First-principles data

Within DFT-HSE06, a complex of a carbon-on-oxygen substitution and a lutetium-on-hafnium substitution in monoclinic hafnium oxide in P2₁/c (charge +2, spin 1/2, on the O site with 3 Hf at a mean 2.08 Å, about C1 symmetry, nucleus: Lu with 6 O at 2.13 to 2.28 Å and 1 C at 2.65 Å, part of the defect, 2.65 Å from the atom with the most spin) (remark: the isotropic part lacks core polarization) is found to have an A_iso(¹⁷⁵Lu) of -11.6 MHz and an anisotropic ¹⁷⁵Lu hyperfine constant b (A∥ = a + 2b) of 1.46 MHz.